Ag2CdGeSe2Te2 (Fmm2, no. 42) by PBEsol (remark: without LO-TO splitting) -> top optical phonon 237 cm-1
ordered Cd0.5Zn0.5S (R3m, no. 160) by PBEsol (remark: without LO-TO splitting) -> top optical phonon 325 cm-1
Ca2Bi3 (Immm, no. 71) by PET-OMat-S (machine-learned potential) (remark: without LO-TO splitting) -> top optical phonon 163 cm-1
aluminium niobate (AlNbO4) (F-43m, no. 216), under 2 GPa pressure by r²SCAN (remark: without LO-TO splitting) -> top optical phonon 1070 cm-1
YHBrI (P6_3mc, no. 186), uniaxial strain ε = +2% along [0001] by r2SCAN+D3(BJ) (remark: without LO-TO splitting) -> top optical phonon 1015 cm-1
CdHg2S3 (I-4m2, no. 119) by PET-OMAD-S (machine-learned potential) (remark: without LO-TO splitting) -> top optical phonon 272 cm-1
TiCrRu5Ir (Amm2, no. 38), under 8 GPa pressure by PBEsol (remark: without LO-TO splitting) -> top optical phonon 263 cm-1
zirconium(IV) chloride (ZrCl4) (I-42m, no. 121), under 2 GPa pressure by r2SCAN+D3(BJ) (remark: without LO-TO splitting) -> top optical phonon 414 cm-1
Mg2YAs2 (P-3m1, no. 164) by PET-OMat-S (machine-learned potential) (remark: without LO-TO splitting) -> top optical phonon 276 cm-1
CuHg2InSe4 (I-4, no. 82) by r²SCAN (remark: without LO-TO splitting) -> top optical phonon 209 cm-1
InAl3P2Sb2 (Cm), +0.75% shear strain between [010] and [001] by PBEsol (remark: without LO-TO splitting) -> top optical phonon 388 cm-1
ordered ZrS0.5Se0.5Te (P3m1, no. 156), uniaxial strain ε = -0.5% along [11-20] by r2SCAN+D3(BJ) (remark: without LO-TO splitting) -> top optical phonon 292 cm-1
ZrRhSi (Pnma, no. 62) by PET-OMAD-S (machine-learned potential) (remark: without LO-TO splitting) -> top optical phonon 380 cm-1
BaCdSn2Se4 (C2/m, no. 12) by PET-OMat-S (machine-learned potential) (remark: without LO-TO splitting) -> top optical phonon 173 cm-1
Ag2CuGaF6 (C2/m) by PET-MAD-S 1.6 (machine-learned potential) (remark: without LO-TO splitting) -> top optical phonon 576 cm-1
CuAl2AsS2 (I-4m2, no. 119) by PBEsol (remark: without LO-TO splitting) -> top optical phonon 447 cm-1